Compound  Case  Functional  Remark  Contribution of the gas-phase electronic energy to Δ‡G at T = 25 °C [kJ/mol]  Implicit solvation contribution to the free energy barrier at 25 °C [kJ/mol]  ΔZPVE term in ΔG‡ (25 °C) [kJ/mol]  Finite-temperature enthalpy correction to the Gibbs free energy barrier (without ZPVE) at 25 °C [kJ/mol]  Entropy term (-TΔS) of the free energy barrier at 25 °C [kJ/mol]
the aqueous cleavage of the B-O bond of B(OH)2-OSi(OH)3 (a cluster model of borosilicate glass) by HF  6 further explicit waters, etchant at 1 mol/L, associative path  ωB97M-V/SMD//B3LYP-D4  this method missed its lab check  -48.8  7.0  18.2  -5.9  69.6